1. Sr2Ag2In (100) surface (space group C2/c), film thickness 10.3 Å: PET-OMat-S (machine-learned potential) surface energy 0.48 J/m²
2. CrB-type YGe (space group Cmcm), (110) surface, 7.9 Å film: PET-OMat-S (machine-learned potential) surface energy 1.29 J/m²
3. ScPtNiSn (110) surface (space group F-43m), film thickness 4.5 Å: DFT-r2SCAN surface energy 1.16 J/m²
4. Rh2Pt3 (space group I4/mmm), (110) surface, 5.8 Å film: DFT-HSE06 (remark: doubtful: it includes the strain energy of another functional's geometry) surface energy 2.20 J/m²
5. V3WAl2C2 (11-20) surface (space group P3m1), film thickness 7.3 Å: SOGGA (remark: doubtful: it includes the strain energy of another functional's geometry) surface energy 3.23 J/m²
6. cobalt arsenic sulfide (010) surface (space group Pmn21), film thickness 4.5 Å: DFT-HSE06 (remark: doubtful: it includes the strain energy of another functional's geometry) surface energy 2.04 J/m²
7. Ni2Sn (11-20) surface (space group P63/mmc), film thickness 8.5 Å: DFT-PBEsol surface energy 1.39 J/m²
8. NbMoN (100) surface (space group P4/nmm), film thickness 7.7 Å: DFT-HSE06 (remark: doubtful: it includes the strain energy of another functional's geometry) surface energy 3.39 J/m²
9. NaCl-type gallium(II) telluride (110) surface, film thickness 4.1 Å: MACE-MPA-0 (machine-learned potential) surface energy 0.16 J/m²
10. MgY3Ir2RhZn2 (space group Amm2), (010) surface, 12.3 Å film: PET-MAD-S 1.6 (machine-learned potential) surface energy 1.55 J/m²
11. Li2HgHF6 (space group C2/m), (100) surface, 8.4 Å film: DFT-PBEsol surface energy 0.20 J/m²
12. GaAlSb2 (space group I-42d), (110) surface, 17.4 Å film: DFT (LDA) (remark: doubtful: it includes the strain energy of another functional's geometry) surface energy 0.70 J/m²
13. zinc(II) oxide (11-20) surface (space group R3m), film thickness 6.4 Å: DFT-PBEsol surface energy 1.03 J/m²
14. Fr2MoOCl5 (100) surface (space group I4mm), film thickness 3.6 Å: BEEF-vdW (remark: doubtful: it includes the strain energy of another functional's geometry) surface energy 0.17 J/m²
15. ScAu4 (001) surface (space group I4/m), film thickness 4.0 Å: PET-OMat-S (machine-learned potential) surface energy 1.15 J/m²
16. BaPdZn2 (11-20) surface (space group R3m), film thickness 8.8 Å: r²SCAN+SOC (remark: doubtful: it includes the strain energy of another functional's geometry) surface energy 0.76 J/m²
17. hexagonal ditantalum nitride (10-11) surface (space group P-31m), film thickness 10.0 Å: PET-MAD-S 1.6 (machine-learned potential) surface energy 3.15 J/m²
18. NbMoO4 (100) surface (space group I-4m2), film thickness 7.9 Å: rev-vdW-DF2 (remark: doubtful: it includes the strain energy of another functional's geometry) surface energy 1.38 J/m²
19. AgAl8 (001) surface (space group I4/mmm), film thickness 8.0 Å: DFT-r2SCAN surface energy 1.09 J/m²
20. CaAuZn2 (010) surface (space group Cmcm), film thickness 9.9 Å: r²SCAN+SOC surface energy 0.76 J/m²
21. Np2Pt2In (space group P4/mbm), (100) surface, 11.4 Å film: DFT (LDA) (remark: doubtful: it includes the strain energy of another functional's geometry) surface energy 1.81 J/m²
22. MgAg2SiS4 (100) surface (space group I-42m), film thickness 13.7 Å: DFT-HSE06 surface energy 0.71 J/m²
23. BaPdIn (space group P-62m), (10-10) surface, 20.1 Å film: DFT-PBEsol surface energy 0.66 J/m²
24. In3Al2PSb4 (11-20) surface (space group R3m), film thickness 4.4 Å: PET-MAD-S 1.6 (machine-learned potential) surface energy 0.45 J/m²
25. Mg6Ga5Al (001) surface (space group Immm), film thickness 12.8 Å: SCAN+rVV10 (remark: doubtful: it includes the strain energy of another functional's geometry) surface energy 0.86 J/m²
26. RuIrCu (001) surface (space group P4/nmm), film thickness 10.8 Å: DFT-HSE06 (remark: doubtful: it includes the strain energy of another functional's geometry) surface energy 3.48 J/m²
27. MgRhCuSn (110) surface (space group F-43m), film thickness 8.9 Å: vdW-DF-cx (remark: doubtful: it includes the strain energy of another functional's geometry) surface energy 1.26 J/m²
28. Nb7Ru (space group I4/mmm), (100) surface, 4.6 Å film: PET-OMat-S (machine-learned potential) surface energy 2.18 J/m²
29. Hf2NiGeSi (space group C2/m), (010) surface, 3.9 Å film: PET-OMat-S (machine-learned potential) surface energy 2.04 J/m²
30. ZrNbMn2 (110) surface (space group P4/mmm), film thickness 6.5 Å: optPBE-vdW (remark: doubtful: it includes the strain energy of another functional's geometry) surface energy 2.26 J/m²
31. MgRhIn2 (001) surface (space group Cmcm), film thickness 8.4 Å: DFT (LDA) (remark: doubtful: it includes the strain energy of another functional's geometry) surface energy 1.23 J/m²
32. La2Ru2Ga2C (010) surface (space group C2/m), film thickness 10.6 Å: MACE-MPA-0 (machine-learned potential) surface energy 1.26 J/m²